Within r2SCAN ΔSCF on r2SCAN+rVV10 geometries, an N atom (in a molecule with no bond to the surface; bonded to 3 C; one of 2 alike) of intact adsorbed 1,3-dimethylimidazol-2-ylidene on silylated SiO2 (α-cristobalite, (101) face) with 2.4 –OSi(CH₃)₃ and 2.4 residual OH per nm² (coverage 0.61 × 10¹⁴ cm⁻²) (remark: not checked against measurements; one of several forms of this termination) is found to have a N 1s CLS relative to N with 3 C neighbors in the gaseous NHC IMe of 0.11 eV, an initial-state part of the N 1s shift (relative to N bonded to 3 C in gaseous IMe) of 0.97 eV and a final-state (screening) part of the N 1s shift (relative to N bonded to 3 C in gaseous IMe) of -0.86 eV.

An N atom (in C16H41HfN4; bonded to 2 C and Hf; one of 3 alike) of reacted Hf(NEt2)4 (turned into C16H41HfN4 (with H from the slab, on O)) on am-Al2O3 with a surface OH concentration of 7.2 per nm² (coverage 0.45 × 10¹⁴ cm⁻²) was studied in PBEsol ΔSCF on r2SCAN+rVV10 geometries (remark: not checked against measurements; one small patch, and a learned potential made the glass; the surface is metastable, as it has a lower form; other products may be lower), where its N 1s core-level shift (CLS) vs. N bonded to 2 C and Hf in gas-phase TDEAH equals -0.33 eV.

The N-S pair (N_O–S_O) in beta-Ga2O3 (charge -1, on the O site with 4 Ga at 1.87 to 2.07 Å and the O site with 3 Ga at 1.84 to 1.94 Å, atom: N with 4 Ga at 1.85 to 1.99 Å, part of the defect) was studied in r2SCAN ΔSCF (remark: such values missed their lab check), where its N 1s binding energy minus that of nitrogen substituting for oxygen in charge state -1 equals 0.03 eV, its initial-state term of ΔE_B(N 1s) (reference: N on the O site, defect charge -1) equals 0.11 eV and its final-state screening term in ΔE_B(N 1s) relative to N_O(q = -1) equals -0.08 eV.

An N atom (in C8H20N2OTa; bonded to 2 C and Ta) of the adsorbed product of the step O-Ta(NtBu)(NEt2)2* + H2O → O-Ta(NtBu)(NEt2)(OH)* + HNEt2 (earlier: Ta(NtBu)(NEt2)3 binds at O-H and loses NEt2 as HNEt2) on hydroxyl-covered monoclinic HfO2(-111) with OH densities of 2.3 nm⁻² (terminal) and 2.3 nm⁻² (bridging) (coverage 0.76 × 10¹⁴ cm⁻²) was studied in r2SCAN ΔSCF on r2SCAN+rVV10 geometries (remark: not checked against measurements; the product may have lower forms), where its core-level N 1s binding-energy shift relative to N bonded to 2 C and Ta in gaseous Ta(NtBu)(NEt2)3 equals 0.36 eV, its initial-state part of the N 1s shift (relative to N bonded to 2 C and Ta in gaseous Ta(NtBu)(NEt2)3) equals 1.18 eV and its final-state (screening) part of the N 1s shift (relative to N bonded to 2 C and Ta in gaseous Ta(NtBu)(NEt2)3) equals -0.82 eV.